| crystal | space group | system | theory | theoretical lowest direct band-gap energy E_dir [eV] |
|---|---|---|---|---|
| trigonal GaIn2P3 | P3m1, trigonal | on the lattice of In2GaAs3 | HSE06 | 0.822 |
| tetragonal NbAlCa2O6 | P4/mmm, tetragonal | - | PBE | 1.719 |